| Crystal | Symmetry | Case | Method | n at 589 nm including e–h interaction |
|---|---|---|---|---|
| NaCa2CsCl6 | R3 | on the lattice of NaSr2CsCl6 | HSE06+BSE | 1.772 |